{"compound": "cubic Ba3CaAu", "space_group": "Pm-3m, No. 221", "method": "vdW-DF-cx", "volume [Å³/atom]": 48.7}
{"compound": "trigonal Ru3As2", "space_group": "P-3m1, No. 164", "method": "HSE06", "volume [Å³/atom]": 14.9}
{"compound": "tetragonal Hf2GaSb3", "space_group": "P-4m2, No. 115", "method": "TPSS", "volume [Å³/atom]": 22.0}
{"compound": "hexagonal LuPt2Al3", "space_group": "P6/mmm, No. 191", "method": "LDA", "volume [Å³/atom]": 16.5}